Calculated properties

OH-terminated α-cristobalite SiO2(101) with 4.9 single Si-OH groups per nm², band of the O-H stretch of OH bonded to Hf (the 3rd highest in wavenumber of 3 such; one mode per cell) at the reacting site before the step Hf-O-H* + AlMe3 → Hf-O-AlMe2* + CH4 (earlier: HfCl4 binds at O-H and loses Cl as HCl, then H2O replaces the grafted group's Cl with OH, releasing HCl (three times)), 1.6 nm² surface cell by r2SCAN+rVV10 (remark: not checked against measurements) → absolute IR intensity A per cell (E-field perpendicular to the surface) 19 km/mol
β-Si3N4(10-10) covered with NH2 (4.5 nm⁻²) and NH (4.5 nm⁻²), band of the scissor of NH2 bonded to Si (the lower in wavenumber of 2 such; one mode per cell) at the reacting site after the step N-H* + Hf(NMe2)4 → N-Hf(NMe2)3* + HNMe2, 1.3 nm² surface cell by PBEsol (remark: not checked against measurements; the product may have lower forms) → absolute IR intensity A per cell (E-field perpendicular to the surface) 13 km/mol
H/Si(111) at 1 ML coverage (one H atop each surface Si), band of the Si-H stretch of SiH bonded to three Si (the higher in wavenumber of 2 such; 3 modes per cell) at the reacting site after the step Si-H* + SiMe3(NMe2) → Si-SiMe3* + HNMe2, 1.2 nm² surface cell by r2SCAN+rVV10 (remark: not checked against measurements; the product may have lower forms) → absolute IR intensity A per cell (E-field perpendicular to the surface) 28 km/mol